Calculated properties

Task: estimate the optB88-vdW//rev-vdW-DF2 result for Ni(111) bearing an EtCp adlayer (simulation cell of 1.32 nm² in the surface plane) (remark: not checked against measurements).
Answer: ΔEf per adsorbate at 0.8 nm^-2 vs. CH4(g) and H2(g), mean 5.23 eV, ΔEf per adsorbate at 1.5 nm^-2 vs. CH4(g) and H2(g), mean 5.29 eV, ΔEf per adsorbate at 2.3 nm^-2 vs. CH4(g) and H2(g), mean 5.34 eV and ΔEf per adsorbate at 3.0 nm^-2 vs. CH4(g) and H2(g), mean 5.56 eV

Q: What does transition-state theory on r²SCAN+rVV10 give for the reaction Si-C + HF → Si-F + H-C of one molecule with one Si-C bond in amorphous Si40O40N18C10H14 cell representing SiOCN with 11 at.% H (at one 1.84 Å bond picked for a low transition state, with the attacked Si bonded to 2 O, 1 N and 1 C, and the leaving C to 4 Si at angles of 96°, 103° and 119° to the bond) (remark: not checked against measurements; the glass is a bond-switching model; other bonds change too; may be several orders of magnitude too high; the highest of 2 saddles; the H passes by way of another atom; a higher saddle may lie on the way; no tunnelling or back reaction)?
A: The base-10 logarithm of the unimolecular rate constant in s⁻¹ for reaction of the pre-reactive complex at 25 °C is -11.0 and the log10 per-bond rate (s⁻¹, equilibrated with 1 bar of gas, 25 °C) is -11.1.

Q: What does r²SCAN on HSE06 geometries give for a complex of aluminum replacing silicon and fluorine replacing oxygen in alpha-quartz SiO2 in #154 (charge +1, spin 1/2, about C1 symmetry, nucleus: O with 2 Si at 1.60 to 1.63 Å, 2.53 Å from the atom with the most spin) (remark: HSE06, which gave the structure, may spread the hole too far)?
A: The ¹⁷O NQCC is -4.34 MHz and the Voronoi atomic spin population ρ is 0.093 electrons.

Q: What does RPBE on rescaled rev-vdW-DF2 geometries give for Mg substituting for one Si atom at a depth of 3.1 Å in Si-terminated PtSi(011) (b < a < c setting) (remark: the same calculation in rev-vdW-DF2 missed its lab check on pure metals)?
A: The ΔE_sub (Mg from Mg(s), Si to Si(s)) is -0.54 eV and the ΔE_seg (this site minus the equivalent site at 5.1 Å depth) is -0.12 eV.

Q: What does optB88-vdW//rev-vdW-DF2 give for AlCl3 adsorbed on W(110) (remark: the same calculation in rev-vdW-DF2 missed its lab check on binding energies; some starts fell apart, so it may be short-lived)?
A: The ΔG_ads (harmonic approximation, 200 °C, 10 Pa) is -1.19 eV, the ΔG_ads (harmonic approximation, 300 °C, 10 Pa) is -0.95 eV and the ΔG_ads (harmonic approximation, 400 °C, 10 Pa) is -0.70 eV.

Q: What does HSE06 on r²SCAN+rVV10 geometries give for HfO2:Zr (P21/c monoclinic, Zr on 25% of cation sites) with the dopants filling neighbouring cation layers in turn, the layers normal to the b axis of the polar phase (supercell of Hf24Zr8O64, σij = 0 for all components) (remark: not checked against measurements)?
A: The ΔE relative to the polar Pca2_1 phase is -67.4 meV per formula unit.

Q: What does r²SCAN give for interstitial H in wurtzite ZnO in P63mc (charge +1)?
A: The net Bader charge of one oxygen atom located 4.3 Å from the centre of the defect is -1.30 e and the mean Bader charge on 3 Zn atoms at 4.4 Å from the defect centre is 1.26 e.

Task: estimate the ωB97M-V/SMD//B3LYP-D4 result for the aqueous cleavage of the Si-N bond of Si(NH2)-NH at a corner of the cage Si4(NH)6, whose other corners bear H (a cluster model of silicon nitride) by acid hydrolysis with H3O⁺ (3 further explicit waters, etchant at 1 mol/L, associative path) (remark: this method missed its lab check).
Answer: complexation free energy at 25 °C (reactant complex minus separated reactants) -17.0 kJ mol⁻¹, relative Gibbs energy of TS1 (Si-O formation, 25 °C, separated reactants taken as zero) -4.7 kJ mol⁻¹, free energy of the adduct intermediate relative to the isolated reactants at 25 °C -16.9 kJ mol⁻¹, G(TS2) − G(separated reactants) for the Si–N bond-breaking step at 25 °C -10.7 kJ mol⁻¹ and free energy of the product complex with respect to the isolated reactants at 25 °C -146.2 kJ mol⁻¹

Task: estimate the rev-vdW-DF2 result for a single N-for-S substitution in a freestanding 2H-WS2 monolayer strained in plane to εxx = εyy = +2% (remark: such values missed their lab check).
Answer: (+1/0) level relative to the valence band maximum -0.14 eV, (+1/0) level's depth below the conduction band minimum 1.59 eV, CTL (+1/0) w.r.t. vacuum -6.00 eV, (0/−1) level relative to the valence band maximum 0.78 eV, (0/−1) level's depth below the conduction band minimum 0.67 eV and CTL (0/-1) w.r.t. vacuum -5.09 eV

Task: estimate the r²SCAN result for an In atom (bonded to 6 O at 2.10 to 2.45 Å) in a-InGaZnO4 obtained at a quenching rate of 270 K ps⁻¹ (no defects, quench #6) (remark: such values missed their lab check, which had only other elements; a learned potential made the glass).
Answer: ¹¹⁵In C_Q -238 MHz and asymmetry parameter η of the electric field gradient tensor 0.35

Task: estimate the LAK on r²SCAN geometries result for an O atom (bonded to 2 In and 1 Ga; 2.85 Å from the defect) at an O vacancy holding two H (charge 0; as two H on metals; the missing O was bonded to 1 In, 1 Ga and 2 Zn; nearest metals In at 1.9 Å, Ga at 2.0 Å, Zn at 2.1 Å, Zn at 2.2 Å and Zn at 3.6 Å) in amorphous In-Ga-Zn oxide (In:Ga:Zn = 2:1:1) (remark: such values missed their lab check; a learned potential made the glass).
Answer: NQCC C_Q for ¹⁷O 4.90 MHz

Q: What does RPBE on r²SCAN geometries give for an excess Zn atom in non-crystalline Ta36Si14N50 (optimized from starting points in the largest free-volume pockets, avg. over sites) (remark: the same calculation in r2SCAN missed its lab check; a learned potential made the glass; other atoms move most in some hops; the glass settled further at some sites; a lower path may be missing; single hops understate the barrier to diffusion)?
A: The lowest single-hop migration barrier is 1.27 eV and the E_sol(TS) of the lowest-barrier hop, ref. bulk Zn is 2.25 eV.